DFT results

1. Hf2CuCo3 (P63/mmc): PBEsol density of states within about 0.4 eV of the Fermi level 1.186 states/eV per atom, spin polarisation near the Fermi level -16.45 %, largest spin moment on one atom 0.241 μB
2. Co₃U₂Si (P6₃/mmc): HSE06 density of states within about 0.4 eV of the Fermi level 0.418 states/eV per atom, spin polarisation near the Fermi level 11.72 %, largest spin moment on one atom 0.812 μB